Formula  Symmetry  Theory  Refractive index at 589 nm (at 45° from a)  Refractive index at 589 nm (at 46° from c)  Refractive index at 589 nm (another way at 45° from a)
Al2 Ca2 Mg1 O12 Si3  No. 1  r²SCAN shifted to the HSE06 gap  1.68  1.69  1.70